formula	symmetry	system	method	remark	relative formation energy of O (most stable site = 0) under extreme La-rich conditions, at which a native defect forms at no energy cost [eV]	relative formation energy of O (most stable site = 0) under extreme Si-rich conditions, at which a native defect forms at no energy cost [eV]	defect formation energy relative to the lowest-energy O site, with chemical potentials halfway between their extremes [eV]
lanthanum silicide (LaSi$_2$)	#141	vacant silicon site complexed with oxygen in an interstitial position	GGA-PBEsol	not checked against measurements	0.00	1.31	0.58